Simulation summary

Compound  Symmetry  Method  Result  observed
Bi1 Pd4 Pt4 S1  No. 139  DFT (r2SCAN)  density 14.23 g/cm³; energy above competing phases 103 meV/atom; cohesive energy 4.55 eV/atom; states at Fermi level 0.72 per eV per atom  -
Zr5ZnSb3  P63/mcm  DFT (r2SCAN)  density 7.80 g/cm³; energy above competing phases -65 meV/atom; cohesive energy 4.99 eV/atom; states at Fermi level 0.42 per eV per atom  -
La2 O5 Si1  No. 15  DFT (r2SCAN)  density 5.19 g/cm³; energy above competing phases 22 meV/atom; cohesive energy 6.91 eV/atom  -
Sr8O7  P4/mmm  r2SCAN+rVV10  density 4.83 g/cm³; energy above competing phases 62 meV/atom; cohesive energy 5.14 eV/atom; states at Fermi level 0.06 per eV per atom  -
Be1 Ir1  No. 221  DFT (r2SCAN)  density 15.48 g/cm³; energy above competing phases -121 meV/atom; cohesive energy 6.04 eV/atom; states at Fermi level 0.57 per eV per atom  -
P2 Sr3  No. 12  DFT (r2SCAN)  density 3.30 g/cm³; cohesive energy 3.70 eV/atom  P2 Sr3 (phase not stated): density = 2.68 g/cm³
La2 O6 Te1  No. 4  DFT (r2SCAN)  density 5.97 g/cm³; energy above competing phases 28 meV/atom; cohesive energy 5.73 eV/atom  -
CHP  No. 160  r2SCAN+rVV10  density 2.18 g/cm³; energy above competing phases 192 meV/atom; cohesive energy 4.45 eV/atom  -